Calculated properties

- Ti2HfCN2 in P3m1, no. 156, substitutional phosphorus on the nitrogen site (PN) (next to 3 Hf and 3 Ti), 25% P substitution: r2SCAN meta-GGA a-axis lattice constant 3.167 angstrom, c-axis lattice parameter 7.886 angstrom, average distance from the dopant site to its 6 nearest neighbors 2.567 angstrom, volume change per atom 8.910 %
- SC16 GaAs in Pa-3, neutral As vacancy, 32-atom cell, As-rich: DFT (PBEsol) formation energy E_f 2.0 eV